DFT results

silanol-terminated SiO2 (α-cristobalite, (101) face) with 4.9 single ≡Si–OH sites per nm², O atom (bonded to O and Si of the surface) of reacted atomic O (turned into HO2 (with OH from the slab, on Si)), 0.61 nm⁻² coverage / r²SCAN ΔSCF on r²SCAN+rVV10 geometries (remark: its lab check passed, but had no case like this; other products may be lower; less sure, as electrons probably drifted into a level that the hole pulls down) / core-level O 1s binding energy (from the vacuum level of the adsorbate-free surface, calibrated to one measured line): 539.23 eV / core-level O 1s binding-energy shift (relative to the substrate's own line): 1.26 eV / final-state (screening) part of the O 1s shift (relative to the substrate's own line): 0.04 eV
amorphous InGaZnO4 with 6.9 OH per nm², surface O atom (bonded to Ga, and to Ti of the adsorbate; 0.5 Å below the adsorbate-free surface's top heavy atom) beside the adsorbed product of the step O-H* + TiCl4 → O-TiCl3* + HCl, coverage 0.86 per nm² / r²SCAN ΔSCF on r²SCAN+rVV10 geometries (remark: its lab check passed, but had no case like this; one small patch, and a learned potential made the glass; the surface is metastable, as it has a lower form; the product may have lower forms) / core-level O 1s binding energy (from the vacuum level of the adsorbate-free surface, calibrated to one measured line): 535.84 eV / core-level O 1s binding-energy shift (relative to the substrate's own line): 1.30 eV / initial-state part of the O 1s shift (relative to the substrate's own line): 1.07 eV / final-state (screening) part of the O 1s shift (relative to the substrate's own line): 0.23 eV
a-Al2O3 with OH coverage of 7.2 nm⁻², O atom (bonded to H and S; donating an H bond to O) of intact adsorbed MeSO3H, 0.90 nm⁻² coverage / r²SCAN ΔSCF on r²SCAN+rVV10 geometries (remark: its lab check passed, but had no case like this; one small patch, and a learned potential made the glass; the surface is metastable, as it has a lower form; at best metastable, as a reacted form is lower) / core-level O 1s binding energy (from the vacuum level of the adsorbate-free surface, calibrated to one measured line): 538.61 eV / core-level O 1s binding-energy shift (relative to the substrate's own line): 2.58 eV / initial-state part of the O 1s shift (relative to the substrate's own line): 1.97 eV / final-state (screening) part of the O 1s shift (relative to the substrate's own line): 0.61 eV
a-HfO2 with OH coverage of 6.7 nm⁻², O atom (in CH3O3S; bonded to S, and to Hf of the surface; one of 2 alike) of reacted MeSO3H (split into CH3O3S (on Hf) and H (on O)), 0.84 nm⁻² coverage / PBEsol ΔSCF on r²SCAN+rVV10 geometries (remark: its lab check passed, but had no case like this; one small patch, and a learned potential made the glass; other products may be lower) / core-level O 1s binding energy (from the vacuum level of the adsorbate-free surface, calibrated to one measured line): 536.26 eV / core-level O 1s binding-energy shift (relative to the substrate's own line): 1.75 eV
Mo(110)/monoclinic HfO2(010)/Mo(110) with an excess of 5.6 O atoms nm⁻², O atom (bonded to 4 Hf at 2.12 to 2.40 Å; 2.2 Å from the defect's centre; 4.0 Å into the monoclinic HfO2(010) from the electrode's outer plane) at an O vacancy (1.9 Å into the monoclinic HfO2(010) from the electrode's outer plane) in a stack / PBEsol ΔSCF on r²SCAN geometries (remark: atoms' shifts narrowly missed their lab check; one small model of the interface; the oxide's binding energies are probably too high) / core-level O 1s binding energy (from the Fermi level, calibrated to one measured line): 531.42 eV
Si(100)-(2×1), with one H on each dimer atom, O atom (in C2H4O2; bonded to C, and to Si of the surface) of reacted acetic acid (inserted into a surface Si-Si bond), coverage 0.85 per nm² / HSE06 ΔSCF on r²SCAN+rVV10 geometries (remark: other products may be lower) / core-level O 1s binding energy (from the vacuum level of the adsorbate-free surface, calibrated to one measured line): 536.35 eV
p(2×2)-O/Ir(111) (0.25 ML, fcc hollow), O atom (bonded to 3 Ir of the surface) of reacted N2O (split into N2 (on Ir) and O (on Ir)), 0.98 nm⁻² coverage / RPBE ΔSCF on r²SCAN+rVV10 geometries (remark: other products may be lower) / core-level O 1s binding energy (from the Fermi level, calibrated to one measured line): 529.98 eV